Simulation summary

Mo4S7Te (R3m) by GFN1-xTB (tight binding) -> lowest zone-center optical phonon frequency (negative if imaginary) -117.4 cm⁻¹
HgCd2Te3 (Pmn2_1) by DFT (PBEsol) -> lowest zone-center optical phonon frequency (negative if imaginary) 21.26 cm⁻¹, average κ_L at room temperature 1.726 W/(m K), orientation-averaged phonon thermal conductivity at room temperature for isotopically pure material 1.735 W/(m K)